Simulation summary

HSE06 hybrid DFT run on wurtzite AlN in #186, interstitial silicon (Si_i), charge state +4 finished: distance from Si to N (the nearest N) = 1.68 Å, distance from Si to N (the 2nd to 3rd nearest N) = 1.78 Å, distance from Si to N (the 4th nearest N) = 1.86 Å, distance from Si to Al (the nearest Al) = 2.34 Å
harmonic transition-state theory on RPBE//rev-vdW-DF2 run on CH3N(CH)CH2CH2N(CH3)CH3* → CH3N(C)CH2CH2N(CH3)CH3* + H* on Al/Ni-terminated NiAl(110) finished: log10 of the forward rate constant in s⁻¹ (200 °C) = 9.2, log10 of the forward rate constant in s⁻¹ (300 °C) = 10.1, log10 of the forward rate constant in s⁻¹ (400 °C) = 10.7, log10 of the backward rate constant in s⁻¹ (300 °C, per site at unit coverages) = 5.8
optB88-vdW//rev-vdW-DF2 run on SiF/Ir(111), cell cross-section 1.03 nm^2 (remark: the surface itself rearranges; at best metastable in rev-vdW-DF2; a forced packing, past saturation) finished: mean formation energy per adsorbate (15.5 per nm², against HF(g), SiH4(g) and H2(g)) = -1.62 eV
r²SCAN-D4//ωB97X-D3(BJ) run on gas-phase ion-pair formation e⁻ + PH2(OiPr) → PH(OiPr)⁺ + H⁻ + e⁻ (remark: not checked against measurements) finished: thermochemical threshold energy at 0 K = 10.13 eV
r²SCAN on HSE06 geometries run on zircon-type HfSiO4, aluminum-for-silicon substitution (AlSi), charge +1, spin 1, about C2 symmetry, nucleus: O with 1 Si at 1.63 Å and 2 Hf at 2.13 to 2.27 Å, 2.79 Å from the atom with the most spin, mean of 2 alike (remark: a lower, rearranged state exists; in a test radical the isotropic part was over 25% off the all-electron value) finished: isotropic ¹⁷O hyperfine coupling a = -2.32 MHz, axial ¹⁷O hyperfine coupling b (A∥ = a + 2b) = -3.28 MHz
r²SCAN-D4//ωB97X-D3(BJ) run on gas-phase dissociative ionization e⁻ + SnMeBr2 → SnMeBr + Br⁺ + 2 e⁻ (remark: not checked against measurements) finished: thermochemical threshold energy at 0 K = 14.04 eV
PBE0-D3(BJ) on r²SCAN+rVV10 geometries run on a-SiCN:H with 39 at.% H (modeled as Si36N22C28H54), reaction Si-N + HCl → Si-Cl + H-N of one molecule with one Si-N bond, at one 1.79 Å bond picked for a low product and as typical, with the attacked Si bonded to 4 N, and the leaving N to 3 Si at angles of 112° and 127° to the bond (remark: not checked against measurements; the glass is a bond-switching model) finished: energy of the molecule beside the bond before it reacts (relative to the free gas and the empty glass) = -0.36 eV
r2SCAN meta-GGA run on amorphous oxide with a metal composition of In:Ga:Zn = 2:1:1, Ga atom (bonded to 5 O; 3.92 Å from the defect) at an O vacancy (charge +2; the missing O was bonded to 2 In, 1 Ga and 1 Zn; nearest metals Zn at 2.2 Å, Ga at 2.4 Å, In at 2.4 Å, In at 2.6 Å and Zn at 3.5 Å) (remark: such values missed their lab check; a learned potential made the glass) finished: quadrupole coupling C_Q of ⁷¹Ga = 11.5 MHz, field-gradient asymmetry η = 0.17
r²SCAN on r²SCAN+rVV10 geometries run on dehydrated amorphous SiO2 with strained, exposed Si sites and 1.4 free OH/nm², intact adsorbed MoOCl4, areal coverage of 0.69 per square nanometer (remark: one small patch, and a learned potential made the glass; the surface is metastable, as it has a lower form; at best metastable, as a reacted form is lower) finished: shift of the vacuum level by the adsorbate (relative to the adsorbate-free surface) = -0.35 eV
RPBE//rev-vdW-DF2 run on loss of one H atom from adsorbed CH2CHCHC to the Mo(110) surface, leaving CHCHCHC* and H* (remark: not checked against measurements) finished: reaction energy (each species adsorbed separately) = -0.60 eV
r2SCAN meta-GGA run on amorphous oxide with a metal composition of In:Ga:Zn = 2:2:1, O atom (bonded to 1 In and 2 Ga at 1.86 to 2.20 Å), pristine structure from quench run 3 (remark: such values missed their lab check; a learned potential made the glass) finished: quadrupole coupling C_Q of ¹⁷O = 5.78 MHz, field-gradient asymmetry η = 0.78
RPBE//rev-vdW-DF2 run on reaction Ti(N(CH3)2)2* → Ti(CH3NCH2)(N(CH3)2)* + H* on Al-terminated Al3Ti(110) (remark: this method puts whole depositions too far uphill; the program warned about an electronic state) finished: reaction energy (each species adsorbed separately) = 0.37 eV
r²SCAN on rescaled PBEsol geometries run on Pt in Fm-3m, free-standing 1.11 nm thick (110) film, 8 atomic layers, 300 K, current along [001] (remark: not checked against measurements) finished: ballistic conductance per width = 22.3 G₀/nm, ballistic conductance per cross-sectional area = 1.55 ×10¹⁵ S/m², ratio to the bulk's ballistic conductance per area = 0.750, ratio to the bulk's conductivity (at the same constant relaxation time) = 0.551
HSE06 on r²SCAN geometries run on amorphous oxide with a metal composition of In:Ga:Zn = 1:2:1, O atom (bonded to 2 In and 2 Ga; 3.87 Å from the defect) at an O vacancy (charge +2; the missing O was bonded to 1 In and 2 Ga; nearest metals In at 1.8 Å, Ga at 1.9 Å, Ga at 2.2 Å, Ga at 3.5 Å and Zn at 3.7 Å) (remark: such values missed their lab check; a learned potential made the glass; includes a lasting rearrangement of the glass; the sign means little, as η is near 1) finished: quadrupole coupling C_Q of ¹⁷O = 1.74 MHz
RPBE run on Ag in #225, interstitial boron (B_i) (remark: not checked against measurements) finished: formation energy relative to that of B's most stable site = 0.00 eV
HSE06 on r²SCAN geometries run on amorphous phase of InGaZnO4 (270 K/ps quench), O atom (bonded to 1 In and 2 Ga at 1.85 to 2.12 Å), pristine structure from quench run 2 (remark: such values missed their lab check; a learned potential made the glass) finished: quadrupole coupling C_Q of ¹⁷O = 5.79 MHz
TASK on r²SCAN geometries run on SiGe (F-43m) with B on 3.7% of the Si sites (8.7×10²⁰ cm⁻³), ordered alloy, periodic array of neutral dopants, at the undoped r2SCAN lattice, no spin-orbit coupling (remark: not checked against measurements) finished: energy of the conduction valley at L relative to the band edge (undoped host) = 0.541 eV, change on doping in the energy of the conduction valley at L relative to the band edge = -0.046 eV
r²SCAN on HSE06 geometries run on wurtzite GaN in #186, nitrogen monovacancy complexed with interstitial hydrogen (V_N–H_i), charge +1, spin 1/2, about Cs symmetry, nucleus: Ga with 3 N at 1.91 to 1.95 Å, with the most spin, mean of 2 alike (remark: this charge is never the stable one; the isotropic part lacks core polarization; in a test radical the isotropic part was over 25% off the all-electron value) finished: isotropic ⁶⁹Ga hyperfine coupling a = 813 MHz, axial ⁶⁹Ga hyperfine coupling b (A∥ = a + 2b) = 53.5 MHz
transition-state theory on r²SCAN+rVV10 run on amorphous phase of GeSe2, reaction Se-Se + HF → Se-F + H-Se of one molecule with one Se-Se bond, at one 2.41 Å bond picked for a low transition state and for a low product, with the attacked Se bonded to 1 Ge and 1 Se, and the leaving Se to 1 Ge and 1 Se at an angle of 86° to the bond (remark: not checked against measurements; a learned potential made the glass; may be several orders of magnitude too high; no tunnelling or back reaction) finished: log10 of the rate constant in s⁻¹ (once the molecule is beside the bond, 25 °C) = -11.2, log10 of the rate per bond in s⁻¹ (in equilibrium with the gas at 1 bar, 25 °C) = -11.2
ωB97M-V//ωB97X-D3(BJ) run on gas-phase ligand exchange Mo((CH3)3CN)2(N(CH3)2)2 + Si2H6 → MoH((CH3)3CN)2(N(CH3)2) + CH3N(CH3)SiH2SiH3 finished: Eckart tunneling factor at the highest transition state (100 °C) = 1, Eckart tunneling factor at the highest transition state (200 °C) = 1, Eckart tunneling factor at the highest transition state (300 °C) = 1, Eckart tunneling factor at the highest transition state (400 °C) = 1
HSE06-D3(BJ)//r²SCAN+rVV10 run on amorphous Si3N4, surface groups: 4.3 NH2/nm² + 4.3 NH/nm², reaction imidazole → N2C3H3* + H* (by N-H scission, opening one of the surface's Si-N bonds), simulation cell cross-section 1.16 nm² (remark: r2SCAN+rVV10 missed its lab check on barriers; its edge-sharing tetrahedra may be unusually reactive; one patch of a glass that a learned potential made; the slab has a lower form) finished: activation barrier (from the adsorbed state) = 1.16 eV, transition-state energy (relative to the separated reactants) = 0.13 eV
rev-vdW-DF2 run on Al(CH3)2F on Al/Co-terminated CoAl(110) (remark: some starts fell apart, so it may be short-lived) finished: zero-point energy change on adsorption = 0.01 eV, net Bader charge on the adsorbate = -0.23 e, work function change on adsorption (one adsorbate per 0.91 nm²) = 0.22 eV, highest harmonic wavenumber of the adsorbate = 2986 cm-1
r²SCAN ΔSCF run on zinc-blende GaAs, silicon-for-gallium substitution complexed with an arsenic monovacancy (SiGa–VAs), charge 0, atom: Si with 3 As at 2.45 to 2.46 Å, part of the defect (remark: such values missed their lab check; one k-point can split like atoms by about 0.3 eV; the frozen core may make Si's shifts 10 to 20% too large) finished: core-level Si 2p binding-energy shift (relative to Si on Ga's site at charge +1) = -1.46 eV, initial-state part of the Si 2p shift (relative to Si on Ga's site at charge +1) = -1.50 eV, final-state (screening) part of the Si 2p shift (relative to Si on Ga's site at charge +1) = 0.04 eV
scalar-relativistic ωB97M-V run on isolated neutral Pt–Pb atom pair, ΔE = E_pair − ΣE_atom, lowest electronic state identified (remark: not checked against measurements) finished: interaction energy (1 Å apart) = 387.5 eV, interaction energy (1.1 Å apart) = 248.4 eV
RPBE//rev-vdW-DF2 run on reaction of adsorbed TiCl4 with adsorbed AlH3 to give adsorbed AlH3Cl and adsorbed TiCl3 on Al-terminated γ-TiAl(110) finished: activation barrier from the separately adsorbed reactants = 0.50 eV
RPBE run on single nickel adatom on Ni(111) under a 1.5% biaxial compressive strain finished: distance to the nearest Ni atom (at its lowest site) = 2.32 Å, height above the clean surface's outermost atom (at its lowest site) = 1.83 Å, Bader charge (at its lowest site) = 0.09 e, magnitude of its Hirshfeld spin moment (at its lowest site) = 0.90 μB, energy in the hcp hollow less that in the fcc hollow = 0.013 eV
r²SCAN+rVV10 run on a free-standing (101) film of 6 cation layers cut from rutile (P42/mnm) TiO2, at -2% biaxial strain, bare (remark: not checked against measurements) finished: spacing between cation layers 1 and 2 (counted from the surface, mean of both faces) = 2.384 Å, spacing between cation layers 2 and 3 (counted from the surface, mean of both faces) = 2.599 Å, spacing between cation layers 3 and 4 (counted from the surface, mean of both faces) = 2.454 Å
rev-vdW-DF2 run on RuCp2 adsorbed on Ru(10-15) (remark: some starts fell apart, so it may be short-lived) finished: shortest bond from adsorbate Ru to surface Ru = 2.56 Å, shortest bond from adsorbate C to surface Ru = 2.14 Å, longest C-C bond length within the adsorbate = 1.50 Å, longest Ru-C bond length within the adsorbate = 2.50 Å
HSE06 band edges on the r²SCAN+rVV10 line-up run on MFM capacitor of tetragonal (P4mm) BaTiO3 (001) with its TiN(001) top and bottom electrodes shorted, 17 cation planes thick, ending in TiO2, rock-salt TiN strained to fit the film, abrupt single-domain model (remark: this method missed its lab check; the electrode is strained by up to 6.1%; carriers spilled into the film in r2SCAN+rVV10, so barriers and fields reflect a pinned band edge, not the interface) finished: electron barrier (interface that the polarization points away from) = 0.33 eV, electron barrier (interface that the polarization points toward) = 0.14 eV, hole barrier (interface that the polarization points away from) = 3.00 eV, hole barrier (interface that the polarization points toward) = 3.18 eV
LC-ωPBE-D3(BJ)/SMD//B3LYP-D4 run on Si–Cl bond cleavage by F⁻ in Si(SiH3)3–Cl (a cluster model of halogen-etched silicon) in aqueous solution, microsolvated by 4 extra waters, 1 mol/L etchant, associative route (remark: this method missed its lab check; no saddle was found, so a constrained structure stands in for it) finished: Gibbs energy of the first transition state relative to the separated reactants (Si-F forms, 25 °C) = 31.2 kJ/mol, Gibbs energy of the second transition state relative to the separated reactants (Si-Cl breaks, 25 °C) = 29.2 kJ/mol
ωB97M-V//ωB97X-D3(BJ) run on gas-phase ion-pair formation e⁻ + RhCp(CNMe) → RhCp⁺ + CNMe⁻ (as loosely held pieces) + e⁻, CNMe: methyl isocyanide (remark: not checked against measurements; a ground state's spin is unsure) finished: thermochemical threshold energy at 0 K = 8.47 eV
ωB97M-V//ωB97X-D3(BJ) run on O atom elimination from P(O)H2 upon gas-phase electron capture to leave the PH2⁻ anion (remark: not checked against measurements) finished: thermochemical threshold energy at 0 K = 3.39 eV